DFT results

Sr + Y system (two neutral atoms in free space), lowest-energy electronic solution found, vs. two non-interacting atoms | scalar-relativistic CCSD(T) (remark: not checked against measurements) | two-body interaction energy at 0.3 Å separation 9327.8 eV | two-body interaction energy at 0.35 Å separation 6219.8 eV | two-body interaction energy at 0.6 Å separation 1245.8 eV | two-body interaction energy at 0.7 Å separation 742.5 eV | two-body interaction energy at 0.8 Å separation 473.7 eV | two-body interaction energy at 0.9 Å separation 312.6 eV
amorphous In-Ga-Zn-O (In:Ga:Zn = 2:1:2), O atom (bonded to 1 In, 1 Ga and 2 Zn; 3.64 Å from the defect) at interstitial H (charge +1; as a hydroxyl; nearest metals Ga at 2.3 Å, Zn at 2.4 Å, Ga at 2.5 Å, Ga at 2.9 Å and In at 3.3 Å) | r2SCAN (remark: not checked against measurements; a learned potential made the glass; includes a lasting rearrangement of the glass; without the cell's charged background, about 0.2 eV higher per unit of positive charge; with the core hole its sign may differ) | initial-state O 1s core-level binding energy shift relative to the O average in the defect-free film 0.30 eV | initial-state contribution to the O 1s binding energy shift, referenced to the same atom with no defect present 0.06 eV
P + Sn system (two neutral atoms in free space), sign convention: + for a positive Sn end, state: lowest found | scalar-relativistic r²SCAN | dipole moment function μ(R) at R = 0.25 Å -0.34 D | dipole moment function μ(R) at R = 0.3 Å -1.39 D | dipole moment function μ(R) at R = 0.35 Å -1.90 D | dipole moment function μ(R) at R = 0.4 Å -1.89 D | dipole moment function μ(R) at R = 0.45 Å 0.23 D | dipole moment function μ(R) at R = 0.5 Å -1.55 D
a-InGaZnO<sub>4</sub> (cooling rate 270 K/ps), O atom (bonded to 2 In and 1 Zn at 1.86 to 2.06 Å), pristine, quenched model 4 | HSE06 on r²SCAN geometries (remark: such values missed their lab check; a learned potential made the glass) | ¹⁷O quadrupole coupling C_Q (eQV_zz/h) 5.60 MHz
amorphous In-Ga-Zn oxide (In:Ga:Zn = 10:1:1), defect-free, quenched sample 1 | LAK ΔSCF on r²SCAN geometries (remark: such values missed their lab check; a learned potential made the glass) | change in mean BE(O 1s) − mean BE(In 3d) vs. crystalline In<sub>2</sub>O<sub>3</sub> -0.02 eV | change in the average O 1s − Ga 2p binding energy difference relative to crystalline β-Ga<sub>2</sub>O<sub>3</sub> -0.47 eV | change in mean BE(O 1s) − mean BE(Zn 2p) vs. crystalline ZnO -0.52 eV
substitutional Cl at the O site in amorphous In<sub>2</sub>O<sub>3</sub>, O site originally coordinated by four In atoms at 2.09, 2.14, 2.21 and 2.27 Å | HSE06 (remark: a learned potential made the glass; not checked against measurements; one site in one model; includes a lasting rearrangement of the glass; a lower form of another sort isn't counted) | transition level (+/-) below E<sub>c</sub> -0.91 eV
gaseous PH(iPr), name: hydrido(isopropyl)phosphorus | binary-encounter-Bethe (BEB) theory on Hartree-Fock orbitals with an ωB97M-V threshold (remark: not checked against measurements) | electron-impact total ionization cross section (TICS) at 70 eV 12.1 Å² | electron-impact total ionization cross section (TICS) at 100 eV 11.5 Å² | electron-impact total ionization cross section (TICS) at 200 eV 8.90 Å² | electron-impact total ionization cross section (TICS) at 500 eV 5.10 Å² | electron-impact total ionization cross section (TICS) at 1000 eV 3.06 Å²
an isolated pair of neutral Cu and Ir atoms, lowest electronic state found, spin-unrestricted | scalar-relativistic MP2 (remark: unlike r2SCAN's) | 2M_S at R = 1.6 Å 0.00
pristine (0001) facet of α-phase Al<sub>2</sub>O<sub>3</sub>, surface O atom (bonded to 3 Al, and to O of the adsorbate; 0.2 Å below the adsorbate-free surface's top heavy atom) beside adsorbed atomic O, at a coverage of 0.73/nm² | r²SCAN+rVV10 | shortest O–Al bond 1.81 angstrom | longest O-Al bond distance 1.96 angstrom | surface–adsorbate O–O bond distance 1.53 angstrom
alpha-SnO (P4/nmm, no. 129), Ar<sub>i</sub> center | HSE06 (remark: a lower state may be missing; this method missed its lab check) | only stable charge state q 0.00 e
gold adatom on a single layer of GaSe in vacuum, with no substrate | rev-vdW-DF2 | most stable charge state for E<sub>F</sub> at midgap 0.00 e
gaseous InH3(OMe2)⁺, doublet, rearranged, cation of: (dimethyl ether)trihydridoindium | ωB97X-D3(BJ) (remark: DFT may falsely share the charge between the ion's pieces) | Hirshfeld charge of the indium atom 0.46 e | integrated spin density on the In atom (Hirshfeld partitioning) 0.54
regular Hf-O bond near the interface of orthorhombic Hf0.5Zr0.5O2(100) on amorphous SiO2, 0.2 Å into the orthorhombic Hf0.5Zr0.5O2 from interface 1, total charge 0, reaction: among the atoms of Hf-O + H2O, a step that breaks Hf-O, O-Si and O-H and forms O-H | r2SCAN (remark: one path at one site in one model; not checked against measurements) | E<sub>IS</sub> − E(site⁰) − E(H<sub>2</sub>O, gas) -1.04 eV | ΔE<sub>FS</sub> vs. neutral site + H<sub>2</sub>O(g) -0.82 eV
Ge, Se<sub>Ge</sub> center, at the experimental lattice parameters, charge state 0 | r2SCAN (remark: such values missed their lab check; one k-point can split like atoms by about 0.3 eV) | initial-state ΔE<sub>B</sub>(Ge 2p) w.r.t. perfect crystal (avg. of 3 atoms at r = 2.6 Å from defect center, lower-valued of 2 site types at this r) 0.34 eV | initial-state ΔE<sub>B</sub>(Ge 2p) w.r.t. perfect crystal (one atom at r = 2.6 Å from defect center, higher-valued of 2 site types at this r) 0.56 eV | initial-state ΔE<sub>B</sub>(Ge 2p) w.r.t. perfect crystal (avg. of 8 atoms at r = 4.0 Å from defect center, lower-valued of 2 site types at this r) 0.07 eV | initial-state Ge 2p core-level binding energy shift relative to the pristine crystal, averaged over 3 atoms at 4.0 Å from the defect center (higher value of 2 inequivalent site types at that distance) 0.13 eV | Ge 2p initial-state CLS (binding-energy scale, perfect-crystal reference) of one atom at a distance of 4.7 Å from the defect centre 0.09 eV
gaseous As(NMe2), name: (dimethylamido)arsenic | PBE0-D3(BJ)//ωB97X-D3(BJ) (remark: not checked against measurements; a ground state's spin is unsure) | first vertical ionization energy 7.07 eV | adiabatic IP 6.89 eV | vertical first electron affinity 0.70 eV | adiabatic electron affinity E<sub>ea</sub> 0.79 eV
dissociative electron attachment to gas-phase BF(NH<sub>2</sub>)<sub>2</sub> yielding B(NH<sub>2</sub>)<sub>2</sub>⁻ + F | ωB97M-V//ωB97X-D3(BJ) (remark: not checked against measurements) | thermochemical threshold E<sub>th</sub>(0 K) 7.22 eV
gaseous SiMe3(NHiPr) | PBE0-D3(BJ) | r(Si-C) between the central atom and the ligand 1.873 angstrom | r(Si-N) between the central atom and the ligand 1.724 angstrom | intrinsic atomic orbital (IAO) charge of the central Si atom 1.30 e | net atomic charge of the central silicon atom by Bader partitioning 2.94 e
Ca-substituted wurtzite Zn<sub>0.67</sub>Mg<sub>0.33</sub>O (8.33% cation-site substitution), zero external stress, random alloy modelled by one Zn<sub>28</sub>Mg<sub>16</sub>Ca<sub>4</sub>O<sub>48</sub> SQS | r2SCAN (remark: the same calculation in r2SCAN+rVV10 missed its lab check) | high-frequency dielectric constant perpendicular to the c axis 3.56 | high-frequency dielectric constant parallel to the c axis 3.61
uncovered (111) face of iridium, C atom (in C8H13Pt; bonded to 3 C) of the adsorbed product of the step Pt(MeCp)Me3 → Pt(MeCp)Me2* + Me*, at a coverage of 0.98/nm² | r²SCAN+rVV10 (remark: the product may have lower forms) | shortest C-C bond distance 1.42 angstrom | C-C bond length (max) 1.47 angstrom | height relative to the topmost heavy atom of the surface before adsorption 3.1 angstrom
antipolar orthorhombic (Pbca) ZrO2 with uncompensated vacancies on 3.12% of the O sites, stress-free, Zr32O62 cell | HSE06 on r²SCAN+rVV10 geometries (remark: not checked against measurements) | calculated E<sub>gap</sub> (counting any defect levels) 1.92 eV
As dangling-bond centre with one As, one Ga and one In neighbour near the interface of Al<sub>2</sub>O<sub>3</sub> and As-terminated In<sub>0.5</sub>Ga<sub>0.5</sub>As(001), 1.4 Å into the In0.5Ga0.5As from interface 2, the lower As-terminated (001) face of In0.5Ga0.5As against Al2O3, total charge 0, reaction: among the atoms of As• + HF, a step that breaks As-H and forms As-H | HISS (remark: one path at one site in one model; the dangling bond's spin starts on another atom; the products have a lower arrangement; not checked against measurements) | reaction energy (negative = exothermic) 0.02 eV
Lu-substituted wurtzite Al<sub>0.67</sub>Sc<sub>0.33</sub>N (8.33% cation-site substitution), zero external stress, random alloy modelled by one Al<sub>28</sub>Sc<sub>16</sub>Lu<sub>4</sub>N<sub>48</sub> SQS | r²SCAN+rVV10 | average Bader charge of Al 2.49 e | average Bader charge of Sc 1.88 e | average Bader charge of Lu 1.92 e | average Bader charge of N -2.24 e
gas-phase dissociative electron attachment e⁻ + SnMe3(NMe2) → SnMe3 + NMe2⁻ | PBE0-D3(BJ)//ωB97X-D3(BJ) (remark: not checked against measurements) | thermochemical threshold E<sub>th</sub>(0 K) 2.17 eV
gaseous (CF3)2C=CH2, name: hexafluoroisobutene | ωB97M-V without VV10//ωB97X-D3(BJ) | permanent electric dipole moment 2.73 D | mean static electronic polarizability volume α′ 8.08 Å3